DFT results

Task: estimate the DFT-HSE06 result for MgTaRu2 (P4/mmm).
Answer: lowest ω_opt(Γ) (< 0 if imaginary) 111.9 cm^-1

Task: estimate the MACE-MPA-0 (machine-learned potential) result for Sc3Pd2GaSn3 (P-6, no. 174).
Answer: lowest ω_opt(Γ) (< 0 if imaginary) 66.70 cm^-1

Q: What does DFT-r2SCAN give for Cd2Zn2SSe3 (P3m1, no. 156)?
A: The lowest ω_opt(Γ) (< 0 if imaginary) is 29.41 cm^-1.

Task: estimate the vdW-DF-cx result for Ti3Cu (Pm-3m, no. 221).
Answer: lowest ω_opt(Γ) (< 0 if imaginary) 148.4 cm^-1

Q: What does rVV10 give for C4H4I2ZnN2 (Imma, no. 74)?
A: The lowest ω_opt(Γ) (< 0 if imaginary) is 26.56 cm^-1.

Task: estimate the PET-OMat-S (machine-learned potential) result for VSnGe (P3112).
Answer: lowest ω_opt(Γ) (< 0 if imaginary) 83.17 cm^-1

Task: estimate the DFT-PBEsol result for CdBi2 (P-3m1, no. 164).
Answer: lowest ω_opt(Γ) (< 0 if imaginary) 41.63 cm^-1

Q: What does DFT-r2SCAN give for beta-uranium disilicide ((10-10)-plane biaxial strain: +3%, cell clamped out of plane) (remark: doubtful: the cell isn't fully relaxed)?
A: The lowest ω_opt(Γ) (< 0 if imaginary) is 154.5 cm^-1.

Task: estimate the MACE-MPA-0 (machine-learned potential) result for Nb3MoRu2 (P4/mmm, no. 123).
Answer: lowest ω_opt(Γ) (< 0 if imaginary) 82.58 cm^-1

Task: estimate the PET-MAD-S 1.6 (machine-learned potential) result for Fr2AsOF5 (I4mm, no. 107).
Answer: lowest ω_opt(Γ) (< 0 if imaginary) 39.63 cm^-1

Task: estimate the DFT-PBEsol result for Li7Ag2 (P-31m, no. 162).
Answer: lowest ω_opt(Γ) (< 0 if imaginary) 80.27 cm^-1

Q: What does DFT-PBEsol give for Sb2InSn (P4/mmm, no. 123)?
A: The lowest ω_opt(Γ) (< 0 if imaginary) is 16.74 cm^-1.

Q: What does MACE-MPA-0 (machine-learned potential) give for Ca4O2TeSe (Amm2, no. 38)?
A: The lowest ω_opt(Γ) (< 0 if imaginary) is 27.01 cm^-1.

Task: estimate the MACE-MPA-0 (machine-learned potential) result for W2RuPt (Pmmm, no. 47).
Answer: lowest ω_opt(Γ) (< 0 if imaginary) 86.60 cm^-1

Task: estimate the DFT-r2SCAN result for vacancy-ordered double perovskite Cs2SnBr6 (Fm-3m).
Answer: lowest ω_opt(Γ) (< 0 if imaginary) 33.31 cm^-1, relative permittivity ε_r (electronic contribution, averaged over directions) 3.199, zero-frequency electronic refractive index (directional average) 1.789 and birefringence Δn (n_e − n_o) 0.000

Q: What does MACE-MPA-0 (machine-learned potential) give for Hf3NiRh2 (P4/mmm)?
A: The lowest ω_opt(Γ) (< 0 if imaginary) is 55.88 cm^-1.

Task: estimate the DFT-PBEsol result for Sn3SeTe2 (P-3m1, no. 164) (+1% uniaxial strain parallel to [0001]).
Answer: lowest ω_opt(Γ) (< 0 if imaginary) 25.55 cm^-1

Task: estimate the SOGGA result for Pb2Lu2O5 (P4/mmm, no. 123).
Answer: lowest ω_opt(Γ) (< 0 if imaginary) -113.9 cm^-1

Q: What does PET-OMat-S (machine-learned potential) give for PdTa2O6 (P42/mnm)?
A: The lowest ω_opt(Γ) (< 0 if imaginary) is 48.92 cm^-1.

Q: What does MACE-MPA-0+D3(BJ) (machine-learned potential) give for LiLaTe2 (R-3m, no. 166)?
A: The lowest ω_opt(Γ) (< 0 if imaginary) is 91.32 cm^-1.

Task: estimate the PET-OMat-S (machine-learned potential) result for InGaSTe (Ima2).
Answer: lowest ω_opt(Γ) (< 0 if imaginary) -47.10 cm^-1

Task: estimate the DFT-r2SCAN result for Cs2MgI4 (P21/m, no. 11).
Answer: lowest ω_opt(Γ) (< 0 if imaginary) 13.36 cm^-1

Task: estimate the SevenNet-l3i5 (machine-learned potential) result for Mg3Hg2Se5 (R3m).
Answer: lowest ω_opt(Γ) (< 0 if imaginary) 21.34 cm^-1

Q: What does Stillinger-Weber (force field) give for Hg2Zn2STe3 (R3m, no. 160)?
A: The lowest ω_opt(Γ) (< 0 if imaginary) is 29.77 cm^-1.